Computed values

crystal, case, method, "shortest interfacial Cl-Al bond, adsorbate Cl to substrate Al [Å]", "shortest interfacial Al-O bond, adsorbate Al to substrate O [Å]", maximum adsorption-induced Al–Cl bond length change [Å]
AlCl3 on clean α-Al2O3(0001), "molecular adsorption, coverage 0.73 nm⁻²", r²SCAN+rVV10, 2.25, 1.88, 0.322